Calculated properties

At the DFT-LDA level, ZnS (F-43m) (on the lattice of ZnSe) shows a hole mass (harmonic mean over directions) of 0.299 m_e. As measured, unstrained ZnS (zincblende, F-43m) has a hole mass of 0.59 m_e (300 K).